Calculated properties

ordered Cd0.125Zn0.875O (P3m1, No. 156), neutral native O interstitial (O_i), relative to the pure elements, supercell of 48 atoms | DFT-HSE06 (remark: doubtful: it includes the strain energy of another functional's geometry) | E_form 1.66 eV
BaSr3Zr4O12 (Pm), neutral O vacancy (site 1 of 8), 40-atom cell, from the pure elements | DFT-PBEsol | E_form 6.72 eV
Al3 Ir1 Pt2 (I4/mmm, No. 139), neutral Al vacancy (V_Al) (next to 4 Al, 4 Ir and 4 Pt), relative to the pure elements, supercell of 24 atoms | DFT-HSE06 (remark: doubtful: it includes the strain energy of another functional's geometry) | E_form 2.31 eV
O1 Y3 (P6_322, No. 182), neutral native Y interstitial (Y_i), supercell of 24 atoms, under yttrium-rich conditions | DFT-HSE06 (remark: doubtful: it includes the strain energy of another functional's geometry) | E_form 2.47 eV
YInAl2N4 (I-4), neutral N vacancy, 40-atom cell, from the pure elements | r2SCAN+rVV10 (remark: doubtful: it includes the strain energy of another functional's geometry) | E_form 3.78 eV
In2Al4P5As (P3m1), neutral Al vacancy (site 3 of 4), 48-atom cell, from the pure elements | DFT-PBEsol | E_form 4.50 eV
Cd3Zn2SeTe4 (R3m), neutral Zn vacancy (site 1 of 2), 40-atom cell, from the pure elements | vdW-DF3-opt2 (remark: doubtful: it includes the strain energy of another functional's geometry) | E_form 1.99 eV
Hf3 S1 Se7 Ti1 (P3m1, No. 156), neutral Li interstitial (Li_i), relative to the pure elements, supercell of 36 atoms | r2SCAN+D3(BJ)-ATM+SOC (remark: doubtful: it includes the strain energy of another functional's geometry) | E_form -1.63 eV
O6 Sr2 Ti1 Zr1 (C2/m, No. 12), neutral Zr vacancy (V_Zr), relative to the pure elements, supercell of 40 atoms | DFT-r2SCAN | E_form 16.76 eV
Ca2Pt4NiGe3 (P-4m2), neutral C interstitial, 30-atom cell, from the pure elements | r2SCAN+SOC (remark: doubtful: it includes the strain energy of another functional's geometry) | E_form 2.16 eV
Hf2 Mg3 N6 Ta1 (C2/m, No. 12), neutral O interstitial (O_i), relative to the pure elements, supercell of 36 atoms | r2SCAN+rVV10 (remark: doubtful: it includes the strain energy of another functional's geometry) | E_form -0.38 eV
Ti6PdBi (Pm-3), neutral Bi vacancy, 32-atom cell, from the pure elements | DFT-r2SCAN | E_form 3.57 eV
Cu6 Sc1 Si2 (P4/mmm, No. 123), neutral antisite Si on the Cu sublattice (Si_Cu) (12-fold site), relative to the pure elements, supercell of 36 atoms | DFT-PBEsol | E_form -0.65 eV
Ca1 Cu4 In8 (C2/m, No. 12), neutral In vacancy (V_In) (site 2 of 4), relative to the pure elements, supercell of 26 atoms | DFT-PBEsol | E_form 0.36 eV
ordered YTe0.5Se0.5 (P4mm, No. 99), neutral Y vacancy (V_Y) (next to 4 Se and 2 Te), relative to the pure elements, supercell of 32 atoms | DFT-PBEsol | E_form 1.48 eV
HfZrTiPdNi3As4 (P1), neutral Ni vacancy (4-fold site), 33-atom cell, from the pure elements | DFT-HSE06 (remark: doubtful: it includes the strain energy of another functional's geometry) | E_form 1.32 eV